Computed values

HSE06 gives Ag on Si's site in 4H-SiC [P63mc] (4H polytype, charge +1, spin 1, on the hexagonal site of Si, about C1 symmetry, nucleus: Si with 4 C at 1.86 to 1.89 Å, 1.86 Å from the atom with the most spin) (remark: the isotropic part lacks core polarization) a ²⁹Si A-tensor principal component of least magnitude of 11.3 MHz, a median-magnitude eigenvalue of A(²⁹Si) of 11.5 MHz and a ²⁹Si principal hyperfine coupling constant of largest magnitude of 11.8 MHz.